Computed values

ScSbS3 [C2/m]; optB86b-vdW; theoretical density 3.81 g/cm^3
Re<sub>2</sub>RhPt<sub>8</sub> [No. 12]; BEEF-vdW; net spin moment 0.0 Bohr magnetons per atom
MgGa<sub>2</sub>GeN<sub>4</sub> [No. 31], (010) face; r²SCAN+rVV10; surface formation energy 2.0 J m⁻²
YCo<sub>2</sub>B<sub>2</sub> [No. 139], (103) face, ISPIN = 1; r²SCAN; E<sub>vac</sub> − E<sub>F</sub> 3.9 eV
scheelite SrWO<sub>4</sub> [No. 88]; an optimally tuned hybrid (PBE-based, with a spin-orbit correction); min. direct gap minus E<sub>g</sub> (optimally tuned hybrid DFT) 0.00 eV
Cs<sub>3</sub>Tb<sub>2</sub>Br<sub>9</sub> [No. 167]; r²SCAN+rVV10; formation energy from the elements -2.2 eV/atom
AgAsTeO<sub>6</sub> [No. 149]; r²SCAN; area-weighted mean surface energy from the Wulff construction 0.66 J m⁻²; Wulff area ratio A<sub>hkl</sub>/A<sub>total</sub> for the dominant form 29 %; flatness of the crystal's equilibrium form 2.056; degree of elongation of the equilibrium particle shape 1; sphericity Ψ of the equilibrium particle shape 0.87; 5 nm particle formation energy -0.916 eV/atom
MgHgTe<sub>2</sub> [No. 160]; r²SCAN+rVV10; hydrogenic donor ionization energy E<sub>D</sub> 5.4 meV; orbit radius of a donor electron in the hydrogenic model 100.0 Å; static relative permittivity ε<sub>r</sub> screening a point charge 13.2
La<sub>5</sub>Si<sub>3</sub>O<sub>13</sub> [No. 176]; r²SCAN; formation energy from the elements -3.5 eV/atom
ZrVW [No. 74], (001) face; r²SCAN; E<sub>vac</sub> − E<sub>F</sub> 3.6 eV
K3V3O8 [P-3m1]; r²SCAN+U; compression modulus 60 GPa
MgCdSi<sub>2</sub>As<sub>4</sub> [No. 82], Co substituting for Si (Co<sub>Si</sub>); the study of a defect (r²SCAN, along one configuration coordinate); full width at half height of the defect luminescence band at 300 K 0.17 eV
PbNb<sub>2</sub>O<sub>6</sub> [No. 15]; HSE; net spin moment 0.0 Bohr magnetons per atom
Ba<sub>15</sub>SrSn<sub>8</sub>Te<sub>24</sub> [No. 1]; HSEsol; theoretical density 5.45 g/cm^3; energy above the lowest-energy combination of other phases 49 meV per atom
Na<sub>2</sub>AgSb [No. 63]; r²SCAN+rVV10; hydrogenic donor ionization energy E<sub>D</sub> 33.7 meV; orbit radius of a donor electron in the hydrogenic model 13.6 Å; static relative permittivity ε<sub>r</sub> screening a point charge 15.4
MoSi<sub>8</sub>As<sub>7</sub>S<sub>8</sub> [No. 1]; r²SCAN+rVV10; volume 22 Å³ per atom